Calculated properties

When Hf_Sn in cubic Ti3Sn in Pm-3m (sublattice concentration 1/8) is calculated with HSE06 hybrid DFT, the DOS within ~0.4 eV of E_F is 0.890 states/eV per atom.
When a neutral Sb vacancy (site 4 of 4) in Ga3AlSb4 in Pm (32-atom cell, from the pure elements) is calculated with TM (remark: doubtful: it includes the strain energy of another functional's geometry), the E_f is 3.26 eV.
When Mn_Pd (6-fold site) in cubic Pd16Se7 in I-43m (sublattice concentration 1/32) is calculated with r²SCAN+rVV10, the DOS within ~0.4 eV of E_F is 0.523 states/eV per atom, the spin polarisation near the Fermi level is 1.39 %, the total spin magnetic moment of the cell is 4.844 Bohr magnetons and the highest spin magnetic moment among all atomic sites is 4.361 Bohr magnetons.
When Ba4MgCuGe4O14 in P-4 is calculated with MACE-MPA-0 (machine-learned potential), the Voigt–Reuss–Hill shear modulus is 31.59 GPa, the VRH-averaged elastic modulus E is 82.31 GPa, the highest Γ-point phonon frequency of the simulation cell is 743.4 cm-1, the Ba2CuGe2O7–Ba2MgGe2O7 mixing energy (P-421m endmembers as reference) is 0.290 meV per atom, the polycrystalline Poisson's ratio ν (Hill average) is 0.303 and the polycrystalline longitudinal sound velocity is 4.874 km/s.
When the (010) surface of TiV6Mo5 in Cmmm (12.9 Å film) is calculated with HSE06 hybrid DFT, the DOS within ~0.2 eV of E_F is 0.823 states/eV per atom.
When Cl substituting for F (next to 1 Mg and 2 Mn) in MgMnF4 in P21/c (1 in 24) is calculated with r²SCAN+rVV10, the total spin magnetic moment of the cell is 0.000 Bohr magnetons and the highest spin magnetic moment among all atomic sites is 4.444 Bohr magnetons.
When a (100) film of TiAu (about 14 Å thick, with Ag for the outermost Au) is calculated with vdW-DF, the vacuum work function is 3.97 eV.
We ran r2SCAN meta-GGA on monoclinic Ca2Sn2TeSeO12 in C2 and found that its volume per atom is 13.1 Å³ per atom.
We ran HSE06 hybrid DFT on Ru_Cu^× in monoclinic SrRuCuO5 in C2/c (32-atom supercell) and found that its DOS within ~0.4 eV of E_F is 0.379 states/eV per atom.
When the (100) surface of tetragonal LaRhGa3 in I4mm (4.3 Å thick film) is calculated with HSE06 hybrid DFT, the vacuum work function is 3.92 eV.
We ran SOGGA on monoclinic InGeTe3 in P2_1/m and found that its DOS within ~0.2 eV of E_F is 0.355 states/eV per atom.
We ran PET-OMat-S+D3(BJ) (machine-learned potential) on orthorhombic CuAgZnBr4 in P222 and found that its B_0 is 24 GPa.
When the (110) surface of orthorhombic SrSn2Se3 in Pmc2_1 (11.3 Å thick film) is calculated with MS1, the calculated bandgap is 0.91 eV.
We ran rev-vdW-DF2 on Bi_Pt in 1T-platinum diselenide in P-3m1 (sublattice concentration 1/9) (remark: doubtful: it relaxed to a cell whose proportions differ from the given one's by over 8%) and found that its DOS within ~0.4 eV of E_F is 0.324 states/eV per atom.
When a two-dimensional structure of monoclinic NbTi2Sn2S10 in C2/m (layer count 1) is calculated with HSE06+D3(BJ), the calculated bandgap is 0.00 eV.
We ran r2SCAN meta-GGA on monoclinic Ga3PAsSb in Pm and found that its calculated width of the largest electronic gap close to E_F is 0.437 eV and its calculated ε(lowest unoccupied) − ε(highest occupied) is 0.437 eV.